compound	space group	system	functional	result
Li$_{2}$Cu$_{5}$S$_{5}$	#156	spin polarization neglected	DFT (r2SCAN)	volume 15.9 A^3/atom
SrAcInO4	P21/c	no spin	DFT (r2SCAN)	volume 16.5 A^3/atom
Tl$_{3}$CoCl$_{5}$	#140	-	PBEsol+DMFT at 600 K	proportion of states on the magnetic ions at that gap's poorer edge 34 %
Bi$_{2}$VTe$_{4}$	#166	-	r2SCAN+rVV10	volume 31.6 A^3/atom